r²SCAN+U run on Ta₂CrZn₂O₈ (C2/c) finished: atomic volume = 11.4 Å3/atom
r²SCAN+rVV10 run on Bi₂GeSe₄ (R3m) finished: electron density-of-states effective mass = 0.70 m0, CB effective density of states at room temperature = 1.5e+19 cm^-3, energy separation to the next conduction band = 0.65 eV, valence-band hole effective mass = 0.77 m0, m*_DOS,h = 2.4 m0, effective density of states for holes at room temperature = 9.3e+19 cm^-3